Within r2SCAN meta-GGA, KRb2CuO2 (space group I4/mmm) is found to have a volume of 23.7 Å³ per atom.